r2SCAN+D3(BJ) run on monoclinic ordered MoS1.75Te0.25 (Cm), neutral Te_i, 24-atom supercell, elemental reference states (remark: doubtful: the cells may differ in a second way, such as a distortion that only some of them made, so their differences needn't come from the stated change) finished: defect formation energy = 2.91 eV
r2SCAN+rVV10 run on trigonal CoAu3Al6 (P3m1), neutral V_Au (next to 8 Al and 3 Au), 40-atom supercell, elemental reference states (remark: doubtful) finished: defect formation energy = 1.33 eV
HSE06+D3(BJ) run on ZrSe2 (P63/mmc), neutral Zr vacancy (site 1 of 2), 36-atom cell, Se-rich (remark: doubtful: it includes the strain energy of another functional's geometry) finished: defect formation energy = 2.64 eV
DFT (PBEsol) run on monoclinic Si6Ge5Sn (Pm), neutral V_Ge (site 2 of 5), 24-atom supercell, elemental reference states finished: defect formation energy = 1.61 eV
HSE06 hybrid DFT run on monoclinic BaCrSeO6 (C2), neutral O_i, 27-atom supercell, elemental reference states (remark: doubtful: it includes the strain energy of another functional's geometry) finished: defect formation energy = 1.06 eV
SevenNet-l3i5 (machine-learned potential) run on tetragonal Hf4CuS8 (I-4m2), neutral V_S (3-fold site), 26-atom supercell, elemental reference states finished: defect formation energy = 3.88 eV
SevenNet-0 (machine-learned potential) run on tetragonal Ca2Zn3Ga4Al (P-4m2), neutral Ca_i, 30-atom supercell, elemental reference states finished: defect formation energy = 1.58 eV
DFT-LDA run on tetragonal Ru2Co2CuAl5 (P4/mmm), neutral Ru_Al (next to 6 Al, 4 Cu and 4 Ru), 40-atom supercell, elemental reference states (remark: doubtful: it includes the strain energy of another functional's geometry) finished: defect formation energy = 1.98 eV
r2SCAN meta-GGA run on cubic V4PS8 (F-43m), neutral vanadium-on-sulfur antisite defect (4-fold site), 26-atom supercell, elemental reference states (remark: doubtful: it includes the strain energy of another functional's geometry) finished: defect formation energy = 1.95 eV
DFT-LDA run on tetragonal VNiGa (I4mm), neutral vanadium-on-nickel antisite defect, 27-atom supercell, elemental reference states (remark: doubtful: it includes the strain energy of another functional's geometry) finished: defect formation energy = 0.94 eV
MACE-MPA-0 (machine-learned potential) run on orthorhombic NbWMo2Se8 (Imm2), neutral V_Se (site 2 of 4), 24-atom supercell, elemental reference states (remark: doubtful: it includes the strain energy of another functional's geometry) finished: defect formation energy = 2.52 eV
DFT (PBEsol) run on tetragonal TiV5Sb2 (P-4m2), neutral H_i, 32-atom supercell, elemental reference states finished: defect formation energy = -0.63 eV
r2SCAN meta-GGA run on tetragonal TaSiTe (P4/nmm), neutral Si_Te, 24-atom supercell, elemental reference states (remark: doubtful: it includes the strain energy of another functional's geometry) finished: defect formation energy = 1.37 eV
SevenNet-l3i5+D3(BJ) (machine-learned potential) run on K4H3F (I4/mmm), neutral H vacancy (site 2 of 2), 32-atom cell, from the pure elements finished: defect formation energy = 0.38 eV
HSE06 hybrid DFT run on Hf2TaPt9 (P4/mmm), neutral Hf vacancy, 24-atom cell, from the pure elements (remark: doubtful: it includes the strain energy of another functional's geometry) finished: defect formation energy = 3.45 eV
PET-OMAD-S (machine-learned potential) run on orthorhombic Mo2Ir5Pt (Amm2), neutral Pt_Ir (site 3 of 3), 32-atom supercell, elemental reference states finished: defect formation energy = 0.21 eV